Calculated properties

According to r2SCAN+rVV10, the (01-12) face of MoNb6Ru (R-3m, no. 166) has a surface energy per unit area of 3.06 J/m^2.

According to r2SCAN+rVV10, the (100) face of Bi2Pr4Sn (I-42d, no. 122) has a surface energy per unit area of 0.97 J/m^2.

According to DFT (r2SCAN), the (10-11) face of InN3Zr4 (P6_3/mmc, no. 194) has a surface energy per unit area of 1.88 J/m^2.

At the DFT (r2SCAN) level, the (111) face of S4Sc2Zn thiospinel shows a surface energy per unit area of 0.83 J/m^2.

At the DFT (r2SCAN) level, the (010) face of Ba4In6O13 (Iba2, no. 45) shows a surface energy per unit area of 1.09 J/m^2.

According to r2SCAN+rVV10, the (230) face of Ag2CdS4Si (Pmn2_1, no. 31) (remark: perhaps lowered by a distortion) has a surface energy per unit area of 0.43 J/m^2.

According to DFT (r2SCAN), the (100) surface of CaPdBi2 (P4/nmm) (remark: perhaps lowered by a distortion) has a surface energy per unit area of 0.56 J/m^2.

According to DFT (r2SCAN), the (100) face of defect chalcopyrite manganese gallium sulfide has a surface energy per unit area of 0.64 J/m^2.

At the DFT (r2SCAN) level, the (110) face of BeGe2N4Zn (I-4, no. 82) shows a surface energy per unit area of 2.07 J/m^2.

At the DFT (r2SCAN) level, the (001) surface of KMg2Al3Si2O10F2 (C2) shows a surface energy per unit area of 0.32 J/m^2.

At the DFT (r2SCAN) level, the (100) face of ordered AlSb0.5P0.5 (P-4m2, no. 115) shows a surface energy per unit area of 0.72 J/m^2.

At the DFT (r2SCAN) level, the (100) surface of half-Heusler TaCoSn (F-43m) (no spin) shows a surface energy per unit area of 2.51 J/m^2.

According to DFT (r2SCAN), the (100) face of Cu2S2Se2SiZn (P1, no. 1) has a surface energy per unit area of 0.49 J/m^2.

At the r2SCAN+rVV10 level, the (001) face of Ag5Cl5Hg4P8 (C2/m, no. 12) shows a surface energy per unit area of 0.53 J/m^2.

At the DFT (r2SCAN) level, the (11-21) face of AlB6V2 (P6/mmm, no. 191) shows a surface energy per unit area of 2.16 J/m^2.

According to r2SCAN+rVV10, the (10-11) face of CaP2Zn2 (P-3m1, no. 164) has a surface energy per unit area of 0.71 J/m^2.

According to DFT (r2SCAN), the (11-1) face of As2BCs3 (C2/c, no. 15) has a surface energy per unit area of 0.17 J/m^2.

According to DFT (r2SCAN), the (041) face of CuInS5Zn3 (C222_1, no. 20) has a surface energy per unit area of 0.60 J/m^2.

At the DFT (r2SCAN) level, the (01-12) face of C3Si2Ti5 (R-3m, no. 166) shows a surface energy per unit area of 2.01 J/m^2.

At the DFT (r2SCAN) level, the (103) face of Al2GeMgN4 (I-42m, no. 121) shows a surface energy per unit area of 2.61 J/m^2.

At the r2SCAN+rVV10 level, the (10-1) face of O4TeZn (P2/c, no. 13) shows a surface energy per unit area of 1.20 J/m^2.

According to r2SCAN+rVV10, the (010) face of AsSc5Te5 (C2/m, no. 12) has a surface energy per unit area of 0.50 J/m^2.

At the DFT (r2SCAN) level, the (0001) face of Ba3MgO9Re2 (P-3m1, no. 164) (remark: may be polar) shows a surface energy per unit area of 1.36 J/m^2.

At the DFT (r2SCAN) level, the (001) surface of Pd3B (C2/m) shows a surface energy per unit area of 1.35 J/m^2.

At the DFT (r2SCAN) level, the (201) face of AlCoFe14 (Cmmm, no. 65) shows a surface energy per unit area of 2.58 J/m^2.

According to DFT (r2SCAN), the (10-10) face of CrLiO4Rb (P31c, no. 159) (non-spin-polarized) has a surface energy per unit area of 0.38 J/m^2.

According to DFT (r2SCAN), the (001) face of Ga2Pd2Sr (P4/nmm, no. 129) has a surface energy per unit area of 1.02 J/m^2.

At the r2SCAN+rVV10 level, the (310) face of ordered GaSb0.75As0.25 (P-43m, no. 215) shows a surface energy per unit area of 0.78 J/m^2.

At the DFT (r2SCAN) level, the (001) face of BaO4Ru (I4_1/a, no. 88) shows a surface energy per unit area of 0.41 J/m^2.

According to r2SCAN+rVV10, the (110) surface of KInTe2 (I4/mcm) has a surface energy per unit area of 0.31 J/m^2.

According to DFT (r2SCAN), the (001) face of Hf2Ni3P3 (Pnma, no. 62) (non-spin-polarized) has a surface energy per unit area of 1.51 J/m^2.

According to r2SCAN+U, the (013) face of BaNiO5Y2 (Immm, no. 71) has a surface energy per unit area of 1.07 J/m^2.